DFT results

With r²SCAN, we obtain for AlIn$_3$Ga$_2$Te$_6$ in Cm a density of states within about 0.4 eV of the Fermi energy of 0.367 states/eV per atom and a formation energy referenced to the C2/m phases of In$_2$GaTe$_3$ and Al$_2$GaTe$_3$ of -1.500 meV/atom. Calculations on the point defect $\mathrm{Pt_{Ti}}$ (site 2 of 2) in gamma-trititanium pentoxide in C2/c (1/12 substitution) with mTASK yield a density of states within about 0.4 eV of the Fermi energy of 0.427 states/eV per atom. With optPBE-vdW, we obtain for the point defect $\mathrm{Fe_{Co}}$ in CoAgCu$_6$ in P4/mmm (1/4 substitution) a density of states within about 0.4 eV of the Fermi energy of 0.653 states/eV per atom, a spin polarization near the Fermi level of -54.35 %, a net spin magnetization integrated over the cell of 5.512 μB and a maximum atom-resolved spin moment of 2.577 μB. With PBEsol+SOC, we obtain for Y$_2$BiO$_2$ in I4/mmm a density of states within about 0.4 eV of the Fermi energy of 0.134 states/eV per atom. Calculations on CoRh$_3$Pt$_2$Al$_8$ in Cm with GGA-PBEsol yield a density of states within about 0.4 eV of the Fermi energy of 0.322 states/eV per atom and a formation energy referenced to the R$\bar{3}$m phases of Co$_2$PtAl$_4$ and Rh$_2$PtAl$_4$ of 3.479 meV/atom. With HSE12, we obtain for the neutral point defect $\mathrm{Si_{Pd}}$ (next to 4 Ge, 4 Ni, 4 Pd and 1 Si) in Pd$_2$Ni$_2$GeSi in P4mm (24-site supercell) a density of states within about 0.4 eV of the Fermi energy of 0.223 states/eV per atom. With GGA-PBEsol, we obtain for Sn substituting for Al (site 1 of 3) in TiAl2 in Cmmm (1 in 24) a density of states within about 0.4 eV of the Fermi energy of 0.483 states/eV per atom. Calculations on the point defect $\mathrm{Mo_{Ti}}$ (13-fold site) in Ti$_4$In$_2$C in I4$_1$/amd (1/16 substitution) with HSE yield a density of states within about 0.4 eV of the Fermi energy of 0.477 states/eV per atom. With r2SCAN+SOC, we obtain for the neutral point defect $\mathrm{V_{Ge}}$ in PtNi$_3$GeSi$_3$ in R3 (32-site supercell) a density of states within about 0.4 eV of the Fermi energy of 0.328 states/eV per atom. With r²SCAN, we obtain for the point defect $\mathrm{Sn_{Ge}}$ in Mn$_3$GeC in Pm$\bar{3}$m (1/7 substitution) a density of states within about 0.4 eV of the Fermi energy of 0.520 states/eV per atom, a spin polarization near the Fermi level of -41.98 %, a net spin magnetization integrated over the cell of 74.06 μB and a maximum atom-resolved spin moment of 3.351 μB. Calculations on CrPdAgAu in Pmmm with optB86b-vdW yield a density of states within about 0.4 eV of the Fermi energy of 0.650 states/eV per atom, a spin polarization near the Fermi level of 73.57 % and a maximum atom-resolved spin moment of 3.653 μB. Calculations on PtSTe in C2/m with HSE06+D3(BJ) yield a density of states within about 0.4 eV of the Fermi energy of 0.173 states/eV per atom.